DFT results

| Formula | Symmetry | System | Method | Result |
|---|---|---|---|---|
| Mn3SSe2 | C2/m | +4.5% biaxial strain in the (010) plane | hybrid DFT (HSE06) | magnetic moment 0.00 Bohr magnetons per atom |
| Ta3VO10 | #6 | - | PBE+U | theoretical band-gap energy 1.73 eV |
| KNiF4 | #12 | - | DFT (r2SCAN) | maximum site-projected spin moment 0.970 μB |
| PdCo3 | #166 | (0001)-plane biaxial strain: -2.25% | PET-OMat-S (machine-learned potential) | strain energy 17.19 meV per atom; mean in-plane stress σ_∥ (positive = tensile) -10.46 GPa |